## ScGe2 in Cmcm, no spin
DFT-r2SCAN results
density: 5.72 g/cm³
cohesive energy: 4.50 eV/atom
states at Fermi level: 0.37 per eV per atom

## Ca3 Co3 Fe2 O12 in Pm
r²SCAN+U results
density: 4.88 g/cm³
energy above competing phases: 139 meV/atom
states at Fermi level: 0.17 per eV per atom